First-principles data

According to r2SCAN+rVV10, Ga3HSe3Si2 (space group P-3m1) has a heat of formation of -0.43 eV per atom.
According to hybrid DFT (HSE06), BaIn2Te4 (space group Cccm) has a calculated band gap of 1.66 eV.
According to a learned potential, on a structure that the potential relaxed and DFT didn't, Li2Si4O9 (space group R3) has a volume after relaxation with a machine-learning interatomic potential instead of DFT of 13.82 Å^3/atom, an energy of formation ΔE_f from a machine-learned interatomic potential at the geometry optimized with that potential rather than DFT of -3.015 eV per atom and a machine-learned force field energy above the hull of competing phases (MLFF-optimised geometry, not optimised by DFT) of 51 meV/atom.
According to r2SCAN+rVV10, Br2Ca (space group P-3m1) has a calculated min. direct gap of 5.29 eV.